Computed values

ScLiS2 in P3m1 was studied in HSE06, where its calculated direct band gap equals 3.768 eV.
Within PBEsol, cubic CdO2 (-3.6% (110) biaxial strain) is found to have a static relative permittivity of 10.1.
Sc3RhZn2 in P4/mmm was studied in vdW-DF3-opt1, where its DOS near EF (about ±0.2 eV) equals 0.757 states/eV per atom.
Zn2Al in C2/m (on the lattice of Au2Al) was studied in PBEsol, where its min. optical phonon freq. at Γ (imag. as negative) equals 49.15 1/cm.